DFT results

compound, symmetry, case, method, remark, result
SrPtCuGa2, P4/nmm, -, OFR2, doubtful: it includes the strain energy of another functional's geometry, formation enthalpy -0.62 eV atom⁻¹
triclinic Mg2O7V2, -, "+1% [010] uniaxial strain, lateral dimensions fixed", GGA-PBEsol, doubtful, CBM effective mass 4.79 mₑ